Computed values

- monoclinic HfO2 (P21/c), interstitial B, net spin 0 μB at charge -1 and 1 μB at charge -2: r2SCAN (remark: one charge is never the lowest (negative U); from an extrapolated curve; such values missed their lab check) E_rel (q = -2, from the q = -1 geometry) 1.40 eV, Huang–Rhys factor on the q = -2 potential energy surface, starting from the q = -1 structure 39
- 4H-SiC (P6₃mc, #186), point defect Feᵢ, net spin moment: 2 μB for charge 0, 1 μB for charge -1: DD-r2SCAN (remark: such values missed their lab check) E_rel (q = 0, from the q = -1 geometry) 0.43 eV, Huang–Rhys factor on the q = 0 potential energy surface, starting from the q = -1 structure 9.2, effective phonon frequency ħΩ for charge state 0 in the 0/-1 configuration coordinate diagram 40 meV, E_rel (q = -1, from the q = 0 geometry) 0.43 eV, Huang–Rhys factor on the q = -1 potential energy surface, starting from the q = 0 structure 9.2, effective phonon frequency ħΩ for charge state -1 in the 0/-1 configuration coordinate diagram 41 meV
- Si-I, Au(Si)-Al(Si), net spin moment: 1 μB for charge +1, 2 μB for charge 0: DD-r2SCAN (remark: the spin is unsure; such values missed their lab check) E_rel (q = +1, from the q = 0 geometry) 0.05 eV, Huang–Rhys factor on the q = +1 potential energy surface, starting from the q = 0 structure 3.3, effective phonon frequency ħΩ for charge state +1 in the +1/0 configuration coordinate diagram 15 meV, E_rel (q = 0, from the q = +1 geometry) 0.07 eV, Huang–Rhys factor on the q = 0 potential energy surface, starting from the q = +1 structure 4.2, effective phonon frequency ħΩ for charge state 0 in the +1/0 configuration coordinate diagram 16 meV
- InGaZnO₄ (P2/m, #10), Va(O)-Va(O), cation-ordered structure, O site coordinated by 1 Ga + 3 In (mean distance 2.15 Å) and O site coordinated by 1 Ga + 3 In (mean distance 2.15 Å), total magnetic moment 1 μB for q = +3 and 0 μB for q = +2: DD-r2SCAN (remark: one charge is never the lowest (negative U); such values missed their lab check) E_rel (q = +3, from the q = +2 geometry) 1.10 eV, Huang–Rhys factor on the q = +3 potential energy surface, starting from the q = +2 structure 59, effective phonon frequency ħΩ for charge state +3 in the +3/+2 configuration coordinate diagram 15 meV, E_rel (q = +2, from the q = +3 geometry) 0.99 eV, Huang–Rhys factor on the q = +2 potential energy surface, starting from the q = +3 structure 50, effective phonon frequency ħΩ for charge state +2 in the +3/+2 configuration coordinate diagram 16 meV
- quartz (SiO₂) (P3₂21, #154), point defect Mg(Si), net spin moment: 0 μB for charge 0, 1 μB for charge -1: HISS (remark: it has rearranged away from the named sites; a lower electronic state was found; such values missed their lab check) E_rel (q = 0, from the q = -1 geometry) 3.30 eV, E_rel (q = -1, from the q = 0 geometry) 6.22 eV
- β-Si₃N₄ (P6₃/m, #176), Hᵢ-P(Si), total spin moment of 0 μB in the +2 charge state and 1 μB in the +1 charge state, with a metastable structure in the +2 charge state: HSE06 (remark: a lower electronic state was found; it has rearranged away from the named sites; one charge is never the lowest (negative U); the pair isn't bound at some charges; from an extrapolated curve; such values missed their lab check) E_rel (q = +1, from the q = +2 geometry) 2.69 eV
- α-GaN, point defect B(Ga), net spin moment: 1 μB for charge +1, 0 μB for charge 0: r2SCAN (remark: one charge would lose its carrier to a band; from an extrapolated curve; such values missed their lab check) E_rel (q = +1, from the q = 0 geometry) 0.91 eV, Huang–Rhys factor on the q = +1 potential energy surface, starting from the q = 0 structure 25
- m-ZrO₂, point defect Re(Zr), net spin moment: 1 μB for charge -4, 0 μB for charge -5: HSE06 (remark: one charge is never the lowest (negative U); such values missed their lab check) E_rel (q = -4, from the q = -5 geometry) 0.77 eV, Huang–Rhys factor on the q = -4 potential energy surface, starting from the q = -5 structure 18, effective phonon frequency ħΩ for charge state -4 in the -4/-5 configuration coordinate diagram 33 meV, E_rel (q = -5, from the q = -4 geometry) 0.71 eV, Huang–Rhys factor on the q = -5 potential energy surface, starting from the q = -4 structure 17, effective phonon frequency ħΩ for charge state -5 in the -4/-5 configuration coordinate diagram 33 meV